Calculated properties

## Ca4BiSbS (space group I4mm)
r2SCAN with spin–orbit coupling results
remark: The undoped crystal's own electrons and holes change the coefficient by 10 μV/K or more up to 10¹⁸ per cm³ at 900 K, and the second set's often at heavier doping and lower temperature too. Those values hang on the gap, and on giving electrons and holes the same relaxation time. r2SCAN usually makes a gap too narrow. HSE06 gives these bands a gap of 1.03 eV
number density of carriers of each sign without doping at 600 K: 8.1e+15 cm^-3
number density of carriers of each sign without doping at 900 K: 2.9e+17 cm^-3

## apatite-type Sr5V3O12Br
DFT-r2SCAN results
static dielectric constant κ: 10.8

## orthorhombic barium strontium magnesium telluride (BaSrMgTe3) (space group Pnma)
r2SCAN+rVV10 results
Mg rms displacement from equilibrium along a, ⟨u_a²⟩^(1/2), at 298 K: 0.122 angstrom
RMS atomic displacement (Mg, b axis, 298 K): 0.114 angstrom
Mg c-axis RMS displacement at 298 K: 0.124 angstrom
Te rms displacement from equilibrium along a, ⟨u_a²⟩^(1/2), at 298 K: 0.118 angstrom
RMS atomic displacement (Te, b axis, 298 K): 0.111 angstrom
Te c-axis RMS displacement at 298 K: 0.116 angstrom

## trigonal magnesium ruthenium iridium oxide (MgRuIrO6) (space group P-31c), temp. 600 K
DFT-r2SCAN results
frequency at 50% cumulative lattice thermal conductivity: 72 cm^-1
frequency at 90% cumulative lattice thermal conductivity: 186 cm^-1

## Zn(OH)2 (space group P212121)
DFT-r2SCAN results
theoretical smallest valence-to-conduction band separation at the same k-point: 3.43 eV

## monoclinic lanthanum magnesium palladium oxide (La2MgPdO6) (space group P2_1/c), conduction-band electrons
r2SCAN with spin–orbit coupling results
S at carrier concentration 1e+18 cm⁻³ and T = 300 K: -661 uV/K
S at carrier concentration 1e+19 cm⁻³ and T = 300 K: -463 uV/K
S at carrier concentration 1e+20 cm⁻³ and T = 300 K: -270 uV/K
S at carrier concentration 1e+21 cm⁻³ and T = 300 K: -105 uV/K

## monoclinic NiCu3 intermetallic (space group C2/m)
DFT-r2SCAN results
relative increase in electrical resistivity with temperature at room temperature: 0.37 % per K
electrical resistivity at 77 K: 0.35 micro-ohm cm
ρ_wire (8 nm, 300 K, best of three axes): 11 micro-ohm cm
current-weighted electron mean free path at room temperature: 30 nm
transport relaxation time τ_tr (Drude model, 300 K): 45 fs
electronic thermal conductivity from the Wiedemann–Franz law at room temperature: 260 W/m-K

## In3GaO6 (space group R-3), at 300 K
DFT-r2SCAN results
frequency at 50% cumulative lattice thermal conductivity: 59 cm^-1
frequency at 90% cumulative lattice thermal conductivity: 129 cm^-1

## monoclinic Sr2(SeO4)F2 (space group C2/c)
DFT-r2SCAN results
single-axis rms displacement u_rms (Sr, 0 K): 0.042 angstrom
single-axis rms displacement u_rms (Se, 0 K): 0.038 angstrom
single-axis rms displacement u_rms (O, 0 K): 0.064 angstrom
single-axis rms displacement u_rms (F, 0 K): 0.064 angstrom

## hexagonal zinc tungsten nitride (ZnWN2) (space group P6_3mc), temp. 300 K
DFT-r2SCAN results
lattice heat conductivity: 26 W/m-K
lattice thermal conductivity without isotope scattering: 27 W/m-K
lattice thermal conductivity including grain-boundary scattering (100 nm grains): 16 W/m-K
lattice heat diffusivity: 9.0 mm²/s
isochoric heat capacity Cv: 2.86 MJ/(m³ K)
heat-capacity-weighted mean anharmonic linewidth relative to frequency (%): 1.2

## orthorhombic CuPtPS2 (space group Cmc2_1)
r2SCAN with spin–orbit coupling results
remark: The undoped crystal's own electrons and holes change the coefficient by 10 μV/K or more up to 10¹⁹ per cm³ at 300 K, up to 10¹⁹ at 600 K and up to 10²⁰ at 900 K, and the second set's often at heavier doping and lower temperature too. Those values, of which some even have their sign reversed, hang on the gap, and on giving electrons and holes the same relaxation time. r2SCAN usually makes a gap too narrow. HSE06 gives these bands a gap of 0.71 eV
σ/τ at zero doping and T = 300 K: 0.14 ×10¹⁸ per Ω m s
σ/τ at zero doping and T = 600 K: 1.4 ×10¹⁸ per Ω m s
σ/τ at zero doping and T = 900 K: 3.9 ×10¹⁸ per Ω m s

## monoclinic vanadium molybdenum sulfide (V3MoS8) (space group Cm)
r2SCAN+rVV10 results
shortest V–S bond length: 2.34 angstrom
shortest Mo–S bond length: 2.39 angstrom